Calculations on the etch step *Al + *NH + HF(g) + H2O(g) → *Al-F + *NH-H + H2O(g) (HF splitting its H-F bond over Al and NH, with H2O as the proton's relay) on AlN(10-10) with all outermost Al and N atoms singly capped by F and H respectively (0.93 nm² cell) with r2SCAN+rVV10 yield a highest occupied level of the slab (before the step, relative to vacuum) of -8.55 eV and a lowest unoccupied level of the slab (before the step, relative to vacuum) of -3.28 eV.

Calculations on the reaction O-H* + Sn(iPr)(NMe2)3 → O-Sn(iPr)(NMe2)2* + HNMe2 (first ligand exchange) on α-cristobalite SiO2(101) with 4.9 single silanols per nm² (1.63 nm² cell) with r2SCAN+rVV10 yield a highest occupied level of the slab (before the step, relative to vacuum) of -8.31 eV and a lowest unoccupied level of the slab (before the step, relative to vacuum) of -1.60 eV.

Calculations on the reaction Si-H* + Ti(NMe2)4 → Si-NMe2* + TiH(NMe2)3 (ligand's swap with surface hydrogen) on Si(100)-(2×1), with one H on each dimer atom (1.18 nm² cell) with r2SCAN+rVV10 (remark: its k-points omit Γ, so the gap may be too wide) yield a highest occupied level of the slab (before the step, relative to vacuum) of -5.26 eV, a lowest unoccupied level of the slab (before the step, relative to vacuum) of -3.56 eV, a highest occupied level of the slab (after the step, with any gaseous product gone, relative to vacuum) of -4.89 eV and a lowest unoccupied level of the slab (after the step, with any gaseous product gone, relative to vacuum) of -3.29 eV.

With r2SCAN+rVV10, we obtain for the etch step (*N)3Si(NH2) + HCl(g) → (*N)2SiCl(NH2) + *NH (HCl breaking the Si-N back bond) on (10-10) surface of β-Si₃N₄ terminated by NH₂ (4.5 nm⁻²) and NH (4.5 nm⁻²) (1.32 nm² cell) a highest occupied level of the slab (before the step, relative to vacuum) of -4.84 eV, a lowest unoccupied level of the slab (before the step, relative to vacuum) of -0.72 eV and a change in the cell's outward dipole (with the products adsorbed, from the surface before the step) of 0.03 e Å.

With r2SCAN+rVV10, we obtain for the etch step H(g) → H (on the site's neighbour Si), with the surface's Si-Si parted (the first reaction of H• near the Ge-Si back bond of (*Ge)(*Si)(*SiF)GeF) on Si0.5Ge0.5(100)-(2×1), with one F on each dimer atom (near the site: one Si that starts bonded to Si at 2.34, Si at 2.37, Si at 2.37 and Ge at 2.40 Å, 1.22 nm² cell) (remark: its k-points omit Γ, so the gap may be too wide; one random arrangement of the alloy) a highest occupied level of the slab (before the step, relative to vacuum) of -7.05 eV and a lowest unoccupied level of the slab (before the step, relative to vacuum) of -5.64 eV.

With r2SCAN+rVV10, we obtain for the reaction O-H* + SnCl4 → O-SnCl3* + HCl (first ligand exchange) on amorphous InGaZnO₄ surface with 6.9 OH groups per square nanometer (1.16 nm² cell) (remark: one patch of a glass that a learned potential made; other bonds change too) a highest occupied level of the slab (after the step, with any gaseous product gone, relative to vacuum) of -6.90 eV, a lowest unoccupied level of the slab (after the step, with any gaseous product gone, relative to vacuum) of -5.16 eV and a change in the cell's outward dipole (after the step, with any gaseous product gone, from the surface before the step) of -0.78 e Å.

With r2SCAN+rVV10, we obtain for the etch step (*Ge)2GeH2 + H(g) → (*Ge)GeH3 + *Ge• (H• breaking the Ge-Ge back bond; once the site has reacted with 1 H2) on (100) germanium with a 2×1 dimer reconstruction and every dimer atom singly H-terminated (1.28 nm² cell) (remark: its k-points omit Γ, so the gap may be too wide) a highest occupied level of the slab (before the step, relative to vacuum) of -4.93 eV and a lowest unoccupied level of the slab (before the step, relative to vacuum) of -3.45 eV.